Calculated properties

- rhombohedral KBiSSe (R3m, #160): PET-OMAD-S+D3(BJ) (machine-learned potential) shear modulus (Hill average) 24.55 GPa, Young's modulus (Hill average) 61.56 GPa, elastic constant C11 78.69 GPa, elastic constant C12 22.03 GPa, elastic constant C13 28.25 GPa, elastic constant C33 61.89 GPa
- Ba3ScTi2O9 (P-3m1), Bi substituting for Ti, 1 in 4: DFT-r2SCAN lattice constant a 5.788 Å, lattice constant c 7.106 Å, mean distance from the doped site to its 6 nearest neighbours 2.088 Å, change in volume per atom 2.746 %
- Ba3SnN (Pm-3m), neutral Sn interstitial, 40-atom cell: HLE17 density of states within about 0.4 eV of the Fermi level 0.867 states/eV per atom
- trigonal V2CS2 (P-3m1, #164), neutral C vacancy (Vac_C), 35-atom supercell: HSE06+D3(BJ) density of states within about 0.4 eV of the Fermi level 0.300 states/eV per atom
- indium vanadate-V, substitutional Se impurity at the In site (Se_In), substitution level 1/8: DFT-HSE06 (remark: doubtful: the cell isn't fully relaxed) calculated widest gap near the Fermi level 2.400 eV, calculated gap between filled and empty levels 2.400 eV, net spin moment of the cell 1 μB, largest spin moment on one atom 0.799 μB
- orthorhombic ZrPt2Si2 (Fmmm, #69): MACE-MPA-0 (machine-learned potential) (remark: doubtful) volume 15.9 Å³ per atom
- Ca3HfZr2N6 (C2/m), (100) surface, 7.0 Å film: DFT-HSE06 electron affinity 1.95 eV
- tetragonal SrMg6Ag2 (P4/mmm, #123), substitutional K impurity at the Sr site (K_Sr), substitution level 1/4: DFT-r2SCAN (remark: doubtful: the k-mesh, or the interpolation on it, may be too coarse) lattice constant a 4.465 Å, lattice constant c 10.78 Å
- SrLaAuGe (F-43m): DFT-r2SCAN lattice constant a 7.583 Å, density 7.556 g/cm³, mean distance to the nearest neighbour 3.284 Å, shortest distance between two atoms 3.284 Å
- Mg2HgZnTe4 (P3m1): DFT-PBEsol energy of formation -0.51 eV per atom
- orthorhombic HfPdSi (Pnma, #62): HISS calculated gap between filled and empty levels 0.000 eV
- cinnabar mercury telluride, substitutional Mo impurity at the Hg site (Mo_Hg), substitution level 1/12: SOGGA (remark: doubtful) net spin moment of the cell 2.002 μB